Within r2SCAN meta-GGA, an O atom (bonded to 1 In, 1 Ga and 2 Zn at 1.87 to 2.30 Å) in a-InGaZnO$_{4}$ cooled at a rate of 270 × 10¹² K/s (non-defective cell, melt-quench realization 5) (remark: such values missed their lab check; a learned potential made the glass) is found to have a quadrupole coupling C_Q of ¹⁷O of -2.26 MHz and a field-gradient asymmetry η of 0.39.